First-principles data

| Compound | Space group | Functional | Remark | Energy of mixing from SrCaPtAu and SrCaPtAg in the Amm2 structure [meV/atom] |
|---|---|---|---|---|
| Sr3Ca3Pt3Ag2Au | C2 | DFT (LDA) | doubtful: it includes the strain energy of another functional's geometry | -1.133 |